| formula | symmetry | case | method | result |
|---|---|---|---|---|
| C1 N2 Nb3 | P6322 | - | PBE | electronic density of states near the Fermi level (within about 0.4 eV) 0.356 states/eV per atom; ΔH_mix relative to NbN (P63/mmc) and NbC (P63/mmc) -20.94 meV atom⁻¹ |
| PdNb2Se5S | - | sheet | PBEsol | electronic density of states near the Fermi level (within about 0.4 eV) 0.207 states/eV per atom; mixing energy relative to isostructural PdNb2S6 and PdNb2Se6 sheets -1.431 meV atom⁻¹ |
| O3-NaTiO2 | R-3m | - | PBE | electronic density of states near the Fermi level (within about 0.4 eV) 0.494 states/eV per atom |
| Al2 As1 Ga1 Sr1 | P3m1 | substitutional cadmium impurity at the gallium site (CdGa), 1 in 6 | PBEsol | electronic density of states near the Fermi level (within about 0.4 eV) 0.301 states/eV per atom |